Calculated properties

[RPBE//r2SCAN+rVV10] O-covered ZrN(100) at a coverage of 19.1 O atoms/nm², starting from the clean surface, reaction 1/2 O2(g) → O(surface), in-plane supercell area: 0.84 nm2 (remark: not checked against measurements; a rebuilt layer, which a real surface needn't reach; the slab may be too thin): coverage-averaged reaction energy, 0 → this coverage = -3.04 eV, mean ΔE_rxn from 14.3 nm⁻² up to this coverage = -2.45 eV
[GGA-PBEsol] one adsorbed Au atom on the bare (110) surface of RuAl, unreacted with the surface (remark: the same calculation in r2SCAN+rVV10 missed its lab check): energy required to remove the adatom from the surface to vacuum as a free atom = 3.62 eV
[HSE06 on r2SCAN geometries] amorphous 5:1:6 indium-gallium-zinc oxide, O atom (bonded to 2 In and 1 Zn; 2.71 Å from the defect) at an O vacancy holding one H (charge -1; as H on metal; the missing O was bonded to 2 In and 1 Ga; nearest metals Ga at 1.6 Å, In at 1.7 Å, In at 2.4 Å, Zn at 3.3 Å and Zn at 3.7 Å) (remark: such values missed their lab check; a learned potential made the glass; it may ionize in a larger cell; metals trap two of the electrons, and in HSE06 such forms are almost never as stable as charge +1): ¹⁷O quadrupole coupling constant (C_Q) = 4.38 MHz
[r²SCAN] 3C-SiC (F-43m), C_Si-C_Si complex, 3C polytype, charge +1, Cs symmetry, local vibrational mode: the 5th highest of 5, mainly a stretch of C-C, in a phonon gap (remark: its lab check passed, but had no case like this): change in harmonic wavenumber when both of the defect's carbon-12 atoms are replaced by carbon-13 = -2.3 cm⁻¹
[PBEsol on r2SCAN geometries] Be atom dissolved interstitially in amorphous Cu50Ta50, starting positions at the largest voids, after relaxation, mean over sites (remark: the same calculation in r2SCAN missed its lab check; a learned potential made the glass; single hops understate the barrier to diffusion): energy barrier of the most facile single hop = 0.70 eV
[HSE06] m-ZrO2, C_O-Sr_Zr complex, charge -1, spin 1/2, on the O site with 3 Zr at a mean 2.09 Å, about C1 symmetry, nucleus: Zr with 7 O at 2.05 to 2.27 Å, 3.13 Å from the atom with the most spin (remark: the sign means little, as η is near 1): e²qQ/h (⁹¹Zr) = -24.5 MHz, EFG asymmetry parameter η = 0.92
[r²SCAN] tantalum phosphide (TaP) (I41md), freestanding 0.57-nm-thick (001)-oriented thin film, asymmetric slab of 4 atomic layers, ordered Cl adlayer (9 atoms/nm²) on the Ta-terminated top surface, 300 K, transport along the higher-conductivity in-plane <100> direction (remark: not checked against measurements): Sharvin conductance per unit width = 5.75 G₀/nm, Sharvin conductance per unit area = 0.783 ×10¹⁵ S/m², area-normalized ballistic conductance relative to bulk = 15.3, conductivity relative to bulk at the same constant relaxation time = 11.5
[r2SCAN+rVV10] GaMe3 adsorbed on AlN(0001), with three F for every four top Al atoms, coverage 1.00 × 10¹⁴ cm⁻², molecular state (remark: the slab has an unscreened polarization field; at best metastable, as a reacted form is lower in r2SCAN+rVV10; a bond of the surface opens): slab deformation energy = 1.74 eV, adsorbate contribution to the deformation energy = 2.02 eV, interaction energy between the distorted adsorbate and distorted surface = -6.19 eV, nonlocal dispersion contribution to the adsorption energy = -0.43 eV
[HSE06 at r2SCAN's lattice] alpha-Al2O3 (R-3c), Ga_Al-N_O complex, defect charge +3, C1 point symmetry: mean N–O distance (defect N to 2 O neighbours) = 1.465 Å
[r2SCAN on r2SCAN+rVV10 geometries] hydroxylated wurtzite ZnO(0001), with 5.6 bridging OH per nm², surface O atom (bonded to H and 2 Zn; donating an H bond to O; 0.1 Å above the adsorbate-free surface's top heavy atom) beside the adsorbed product of the step O-In(NMe2)2* + H2O → O-In(NMe2)(OH)* + HNMe2 (earlier: In(NMe2)3 monomer binds at O-H and loses NMe2 as HNMe2), coverage 0.92 per nm² (remark: the slab has an unscreened polarization field; the product may have lower forms): ground-state Bader charge of O = -1.29 e, q_Bader(O) with the core hole (hole charge included) = -0.85 e
[rev-vdW-DF2//r2SCAN+rVV10] (101) surface of α-cristobalite SiO2 with a single-silanol density of 4.9 nm⁻², etch step (*O)2HfF2 + HF(g) → (*O)HfF3 + *OH (HF breaking the Hf-O back bond; once the site has reacted with 1 HF; Hf in place of the reacting Si atom; the site also has a dative bond to *OH), lateral cell size: 1.63 nm² (remark: not checked against measurements; the path runs on past a lower adduct): product energy minus the sum of the isolated reactant energies = -0.49 eV
[r2SCAN+rVV10//rev-vdW-DF2] SiClI(ads) → SiCl(ads) + I(ads) on Si-terminated Mo5Si3(110) (remark: the same calculation in rev-vdW-DF2 missed its lab check): intrinsic activation energy of the surface step, from the adsorbed reactant = 0.32 eV
[HSE06] β-Si3N4 (P63/m), point defect Nb_Si (remark: less sure for a partly filled d or f shell; a charge may not be stable; the carriers may be the host's own; the host's gap may be too narrow; this method missed its lab check): (3−/4−) defect level above the top of the valence band = 5.38 eV, (3−/4−) defect level below the bottom of the conduction band = 0.39 eV
[HSE06] H_i near the interface between amorphous Al2O3 and β-Ga2O3(-201), 0.2 Å into the β-Ga2O3 from interface 1, bonded to 1 O at charge +1, bonded to 3 Al at charge -1 (remark: one site in one model): integrated spin density in charge state +1 = 0.00 μB, nearest-neighbour distance of the H atom (H–O), q = +1 = 0.966 Å, intrinsic atomic orbital (IAO) partial charge of H in charge state +1 = 0.40 e
[RPBE//rev-vdW-DF2] SiH4(a) → SiH3(a) + H(a) on Si-terminated t-MoSi2(112) predosed to a coverage of 4.8 Cl atoms/nm², periodic surface cell of 1.24 square nanometres (remark: the saddle has no imaginary mode on a rigid slab; any barrier to entering the layer is left out): transition-state energy relative to the gas-phase reactant = 0.92 eV
[G0W0@ωB97X-D3(BJ)//ωB97X-D3(BJ)] gaseous Ni(CO)2(PMe3), name: dicarbonyl(trimethylphosphine)nickel (remark: not checked against measurements): ionization energy of occupied level 13, counted from the highest, degenerate levels grouped = 15.2 eV, ionization energy of occupied level 14, counted from the highest, degenerate levels grouped = 15.2 eV, ionization energy of occupied level 15, counted from the highest, degenerate levels grouped = 15.2 eV, ionization energy of occupied level 16, counted from the highest, degenerate levels grouped = 15.6 eV, ionization energy of occupied level 17, counted from the highest, degenerate levels grouped = 18.2 eV, ionization energy of occupied level 18, counted from the highest, degenerate levels grouped = 18.2 eV
[ωB97X-D3(BJ)] gaseous Se(NH2)(OtBu)⁺, doublet, cation of: amido(tert-butoxo)selenium: Hirshfeld charge on Se = 0.59 e, amido ligand charge (Hirshfeld) = 0.21 e, OtBu Hirshfeld charge = 0.20 e, Hirshfeld spin population ρ_spin(Se) = 0.59, Hirshfeld ρ_spin(NH2) = 0.25, Hirshfeld ρ_spin(OtBu) = 0.16
[r2SCAN on HSE06 geometries] diamond (C), N_C-O_C complex, charge 0, spin 1/2, about Cs symmetry, nucleus: C with 4 C at 1.54 to 1.55 Å, 2.51 Å from the atom with the most spin, mean of 2 alike: atomic spin population (Voronoi partitioning) = 0.012 electrons
[r²SCAN] a-Ga-Zn-O (cation ratio Ga:Zn = 2:1), Ga atom (neighbours O at 1.83, 1.85 and 1.94 Å; H at 1.58 Å; nearest metal Ga at 2.95 Å; 1.58 Å from the defect) at interstitial H (charge -1; as H on metal; nearest metals Ga at 1.6 Å, Zn at 2.1 Å, Zn at 2.8 Å, Ga at 2.9 Å and Zn at 3.5 Å) (remark: not checked against measurements; a learned potential made the glass; usually not the lowest form at this charge; includes a lasting rearrangement of the glass; without the cell's charged background, about 0.2 eV higher per unit of positive charge; with the core hole its sign may differ): initial-state Ga 1s core-level binding energy shift relative to the Ga average in the defect-free film = -0.08 eV, initial-state Ga 1s core-level binding energy shift relative to the same atom in the defect-free structure = -0.50 eV
[PBE0-D3(BJ)/SMD//B3LYP-D4] the aqueous cleavage of the Ge-Ge bond of Ge(GeH3)(OH)2-GeH3 (a cluster model of germanium) by F⁻, 4 further explicit waters, etchant at 1 mol/L, associative path (remark: this method missed its lab check; ωB97M-V's barriers for Ge and SiGe are far above those from measured etch rates): activation free energy at 25 °C (largest rise from the reactants or any earlier minimum) = 106.8 kJ mol⁻¹, log10 k (Eyring, per bond, k in s⁻¹, 25 °C, 1 M etchant) = -5.9
[HSE06-D3(BJ)//r2SCAN+rVV10] Ge(100)-2×1 with the dangling bond of every dimer atom saturated by one F, etch step (*Ge)2(*GeF)GeF + MeOH(g) → (*Ge)2(*GeF)Ge(OCH3) + HF(g) (MeOH replacing F), lateral cell size: 1.28 nm² (remark: not checked against measurements): initial-state adsorption energy Ead (negative for binding) = -0.64 eV, ΔE_rxn with reactants and products at infinite separation = -0.04 eV, relative energy of the adsorbed product state (separated reactants = 0) = -0.61 eV, E_des of the gaseous product = 0.57 eV
[r²SCAN] zinc-blende GaAs, O_As-Si_Ga complex, charge +2, Cs symmetry, atom: the defect's Si, with 1 O and 3 As as neighbours: on-site force constant along the stiffest axis (all other atoms fixed) = 31.7 eV/Å², intermediate principal value of the onsite force-constant tensor Φii (all other atoms clamped) = 13.2 eV/Å², on-site IFC (softest axis, other atoms fixed) = 11.0 eV/Å²
[r2SCAN+rVV10] Si28B6P4O75 model of BPSG with three B and two P for every 14 Si, reaction B-O + H2S → B-SH + H-O of one molecule with one B-O bond, single reactive B–O bond (1.37 Å, chosen for low TS energy), attacked B coordinated to 3 O, leaving O coordinated to 1 B and 1 Si, making 118° with the bond, molecule sitting beside it before reacting (remark: the glass is a bond-switching model): QTAIM charge of the attacked B center = 2.41 e, Bader charge on the leaving O atom = -1.62 e, Bader charge on the S atom of the molecule = 0.09 e, transferred-H Bader charge = -0.04 e
[ωB97M-V//r2SCAN+rVV10] hydroxylated monoclinic HfO2(-111) with 2.3 terminal and 2.3 bridging OH/nm², reaction O-ZnEt* + H2O → O-Zn(OH)* + C2H6 (co-reactant's ligand exchange; following O-H* + ZnEt2 → O-ZnEt* + C2H6; the grafted Zn is bonded to one O and one OH of the surface), 1.31 nm² simulation cell (remark: r2SCAN+rVV10 missed its lab check on barriers; a higher saddle may lie on the way): ΔE‡ (from the adsorbed state) = 1.18 eV, TS energy vs. separated reactants = -0.16 eV, reverse activation energy from the adsorbed products = 1.39 eV